{"compound": "TiSiO4", "space_group": "Cmmm, no. 65", "method": "N12", "remark": "without LO-TO splitting", "highest-frequency Γ mode without LO–TO splitting [1/cm]": 864}
{"compound": "In2AlP2As", "space_group": "I-4m2", "system": "at 1 GPa", "method": "DFT-PBEsol", "remark": "without LO-TO splitting", "highest-frequency Γ mode without LO–TO splitting [1/cm]": 404}